Computed values

a rearranged form of amorphous InGaZnO4 with OH, after adsorbing 0.9 HF per nm², 1.16 nm² cell
functional: r2SCAN+rVV10
remark: from a provisional projection; one patch of a glass that a learned potential made
mean ICOHP per F–Ga bond, added F with 1 Ga neighbours: -5.97 eV
mean F-Ga bond order (ICOBI) for added F bonded to 1 Ga: 0.52

GaN(0001), with OH on three in four of the top Ga atoms and H2O on the rest, after replacing 8.6 OH per nm² by F, 1.05 nm² cell
functional: r2SCAN+rVV10
remark: from a provisional projection; the polar slab has an unscreened field; the starting surface has a lower form
mean ICOHP per F–Ga bond, added F with 1 Ga neighbours: -6.81 eV
mean F-Ga bond order (ICOBI) for added F bonded to 1 Ga: 0.62